Computed values

We ran r²SCAN + spin-orbit coupling on CoPt3 (Pmmm) and found that its orbital moments (spins along c, Co) is 0.060 μB.

When Ga2 Mn1 Nb1 (P4/mmm) is calculated with r²SCAN + spin-orbit coupling, the orbital moments (spins along c, Mn) is 0.018 μB and the orbital moments (spins along a, Mn) is 0.014 μB.

We ran r²SCAN + spin-orbit coupling on Fe1 Sc2 Zn1 (P4/mmm) and found that its orbital moments (spins along c, Sc) is -0.001 μB, its orbital moments (spins along c, Fe) is 0.054 μB and its orbital moments (spins along a, Sc) is -0.003 μB.

When Fe3 Mn1 Ta2 (R-3m) is calculated with r²SCAN + spin-orbit coupling, the orbital moments (spins along c, Ta) is -0.015 μB, the orbital moments (spins along c, Mn) is 0.006 μB, the orbital moments (spins along a, Ta) is -0.013 μB and the orbital moments (spins along a, Mn) is -0.004 μB.

When Al1 Mn2 Ta1 (P4/mmm) is calculated with r²SCAN + spin-orbit coupling, the orbital moments (spins along c, Mn) is 0.009 μB, the orbital moments (spins along c, Ta) is -0.034 μB and the orbital moments (spins along a, Mn) is 0.014 μB.

We ran r²SCAN + spin-orbit coupling on Cr1 Rh4 Zn3 (P4/mmm) and found that its orbital moments (spins along c, Cr) is 0.007 μB and its orbital moments (spins along a, Cr) is 0.002 μB.

When Gd1 Li1 S2 (R-3m) is calculated with r²SCAN + spin-orbit coupling, the orbital moments (spins along c, Gd) is 0.018 μB and the orbital moments (spins along a, Gd) is 0.017 μB.

We ran r²SCAN + spin-orbit coupling on Fe1 P1 Pt1 (P4/nmm) and found that its orbital moments (spins along c, Fe) is -0.011 μB and its orbital moments (spins along a, Fe) is 0.041 μB.

We ran r²SCAN + spin-orbit coupling on La2 Mn1 O2 Se2 (P-4m2) and found that its orbital moments (spins along c, Mn) is 0.014 μB and its orbital moments (spins along a, Mn) is 0.016 μB.

When LiMnF5 (Pmmn) is calculated with r²SCAN + spin-orbit coupling, the orbital moments (spins along [302], Mn) is -0.020 μB.

We ran r²SCAN + spin-orbit coupling on FePd5S (P4/mmm) and found that its orbital moments (spins along a, Fe) is 0.064 μB.

We ran r²SCAN + spin-orbit coupling on CoPt2 (P-3m1) and found that its orbital moments (spins along c, Pt) is 0.029 μB, its orbital moments (spins along a, Co) is 0.040 μB and its orbital moments (spins along a, Pt) is 0.062 μB.

We ran r²SCAN + spin-orbit coupling on Cl6 Cs2 Li1 V1 (P-3m1) and found that its orbital moments (spins along [0.01 −0.16 1], V) is -0.034 μB and its orbital moments (spins along [1 0.97 0.09], V) is -0.033 μB.

When Co5 Ir1 (C2/m) is calculated with r²SCAN + spin-orbit coupling, the orbital moments (spins along [1 0 −0.93], Ir) is 0.140 μB and the orbital moments (spins along b, Ir) is 0.137 μB.

We ran r²SCAN + spin-orbit coupling on Hf1 Sn1 Ti4 (P6/mmm) and found that its orbital moments (spins along c, Ti) is -0.031 μB and its orbital moments (spins along a, Ti) is -0.028 μB.

We ran r²SCAN + spin-orbit coupling on Bi4 Mn1 S7 (C2/m) and found that its orbital moments (spins along [0.24 −0.77 1], Mn) is 0.005 μB and its orbital moments (spins along [0.54 1 0.09], Mn) is 0.008 μB.

When La2 N3 Ni1 (Immm) is calculated with r²SCAN + spin-orbit coupling, the orbital moments (spins along a, Ni) is 0.013 μB.

We ran r²SCAN + spin-orbit coupling on Au1 Cr2 Mn1 N1 (Pmm2) and found that its orbital moments (spins along c, Mn) is 0.006 μB and its orbital moments (spins along b, Mn) is -0.004 μB.

We ran r²SCAN + spin-orbit coupling on Ta2Fe3Al (P63/mmc) and found that its orbital moments (spins along c, Ta) is 0.006 μB and its orbital moments (spins along a, Ta) is -0.020 μB.

When Al5 Mn1 Ni2 Ti2 (P4/mbm) is calculated with r²SCAN + spin-orbit coupling, the orbital moments (spins along c, Mn) is 0.021 μB and the orbital moments (spins along a, Mn) is 0.016 μB.

We ran r²SCAN + spin-orbit coupling on F6 Fe1 Sc1 (Fm-3m) and found that its orbital moments (spins along [1 1 −1], Fe) is 0.010 μB and its orbital moments (spins along [1 −1 0], Fe) is 0.010 μB.

When Y6MnGa2 (P-62m) is calculated with r²SCAN + spin-orbit coupling, the orbital moments (spins along c, Mn) is 0.002 μB and the orbital moments (spins along a, Mn) is 0.005 μB.

We ran r²SCAN + spin-orbit coupling on Cr2 Ir1 Rh5 (Amm2) and found that its orbital moments (spins along [3 0 −1], Ir) is 0.061 μB.

When Co9 Mn1 Nb2 (P4/mmm) is calculated with r²SCAN + spin-orbit coupling, the orbital moments (spins along c, Mn) is 0.015 μB and the orbital moments (spins along a, Mn) is 0.017 μB.